Calculated properties

We ran DFT-r2SCAN on KW2SbO8 (P-1) and found that its modulus of elasticity in shear is 16 GPa and its modulus of elasticity is 39 GPa.

When the (110) tetragonal MoTc₂Si surface (P4/mmm, no. 123) is calculated with DFT-PBEsol, the vacuum work function is 4.69 eV.